MgZrTiO₅ in Cm, neutral titanium-on-zirconium antisite (site 1 of 2), 48 atoms per supercell, pure elements as reference
functional: MS1
remark: doubtful: it includes the strain energy of another functional's geometry
formation energy E_f: 0.74 eV

NaTi₅Se₈ in C2/m, neutral native sodium interstitial, 28 atoms per supercell, pure elements as reference
functional: PBEsol
formation energy E_f: 0.03 eV

TiTa₅Pt₂ in P-4m2, neutral hydrogen interstitial defect, 32 atoms per supercell, pure elements as reference
functional: HSE06
remark: doubtful: it includes the strain energy of another functional's geometry
formation energy E_f: 0.24 eV

HfTiSSe₃, neutral titanium-site vacancy in a sheet, 36 atoms per supercell, pure elements as reference
functional: r2SCAN
formation energy E_f: 6.04 eV